First-principles data

bare RuO2(110), reaction Hf(NMe2)4 → C8H23HfN4* + H* (by C-H scission; Hf(NMe2)4 = tetrakis(dimethylamido)hafnium), 1.18 nm² cell / r2SCAN+rVV10 (remark: r2SCAN+rVV10's magnetism here may be an artefact) / C–H separation at the saddle point for the bond that breaks: 1.39 Å / lower bound on the magnitude of the imaginary vibrational frequency at the transition state: 301 1/cm
uncovered cubic TaN(100) in a distorted form, reaction Hf(NMe2)4 → C8H23HfN4* + H* (by C-H scission, on the surface's metal atoms; Hf(NMe2)4 = tetrakis(dimethylamido)hafnium), 1.54 nm² surface unit cell / r2SCAN+rVV10 (remark: a structure isn't fully relaxed; the ideal slab's distortion is peculiar to this cell) / C–H separation at the saddle point for the bond that breaks: 1.43 Å / lower bound on the magnitude of the imaginary vibrational frequency at the transition state: 1100 1/cm / zero-point correction to the activation energy measured from the separated reactants: 0.05 eV
bare Ru(0001), reaction Ir(acac)3 → C15H20IrO6* + H* (by C-H scission; Ir(acac)3 = tris(acetylacetonato)iridium), 1.57 nm² cell / r2SCAN+rVV10 / C–H separation at the saddle point for the bond that breaks: 1.41 Å / lower bound on the magnitude of the imaginary vibrational frequency at the transition state: 752 1/cm / zero-point correction to the activation energy measured from the separated reactants: -0.27 eV
clean Mo(110), reaction C2H5O* → C2H4O + H* at a full inhibitor layer of ethanol (bound by EtOH → C2H5O* + ½ H2; 5.9 per nm²), 1.54 nm² surface unit cell / r2SCAN+rVV10 / C–H separation at the saddle point for the bond that breaks: 1.55 Å / lower bound on the magnitude of the imaginary vibrational frequency at the transition state: 1006 1/cm